At the PBEsol level, Sr2SH2 [I4/mmm] shows a static dielectric constant κ of 13.
According to PBEsol, CsBr3 [R-3m] has a static dielectric constant κ of 9.
At the r2SCAN level, CaBi2SnO6 [R3] (+1% [11-20] uniaxial strain) shows a static dielectric constant κ of 28.
At the r2SCAN level, RbHCl2 [I4/mcm] shows a static dielectric constant κ of 8.
At the r2SCAN level, Al7P4SbAs2 [P1] shows a static dielectric constant κ of 10.
According to r2SCAN, Mg2SiO4 [P-3m1] has a static dielectric constant κ of 7. Experimentally, Mg2SiO4 (Pnma) has a static permittivity of 6.22.
At the PBEsol level, SrIn2SnO6 [R3] (at the lattice parameters of CaIn2SnO6) shows a static dielectric constant κ of 12.
According to PBEsol, orthorhombic ZnSiN2 (biaxially strained by -1% in the (001) plane) has a static dielectric constant κ of 10.
At the r2SCAN level, Mg2AsN3 [Cmc21] shows a static dielectric constant κ of 9.
According to r2SCAN, K2AuCuS2 [C2/m] has a static dielectric constant κ of 9.
According to r2SCAN, ZnGeO3 [R-3] (on the lattice of ZnHfO3) has a static dielectric constant κ of 54.
At the r²SCAN+D3(BJ) level, chalcopyrite LiInTe2 [I-42d] (+2.4% biaxial strain in the (110) plane, other dimensions held) shows a static dielectric constant κ of 9. In experiments on unstrained LiInTe2 (tetragonal, I-42d), the static permittivity is 7.9.
At the r²SCAN+D3(BJ)-ATM level, Sr2ScO3Cl [P4/nmm] shows a static dielectric constant κ of 24.
At the r²SCAN+D3(BJ)-ATM level, SrCu2SiS4 [I-42m] (biaxially strained by +3.6% in the (001) plane) shows a static dielectric constant κ of 11.
According to r2SCAN, RbLi2VO4 [I-42m] (at the lattice parameters of KLi2VO4) has a static dielectric constant κ of 8.
At the r2SCAN level, CdIn2S4 [I-42m] (shear strain of +4.5% between the [001] and [100] directions) shows a static dielectric constant κ of 9. Measurements on unstrained CdIn2S4 (Fd-3m) find a static permittivity of 17.